Calculated properties

* tetragonal BaNiAuP (space group P4/nmm, tetragonal): PET-OMat-S (machine-learned potential) (remark: without LO-TO splitting) highest-frequency Γ mode without LO–TO splitting 314 cm^-1
* tetragonal CoCu8 (space group I4/mmm, tetragonal): PBEsol (remark: without LO-TO splitting) highest-frequency Γ mode without LO–TO splitting 243 cm^-1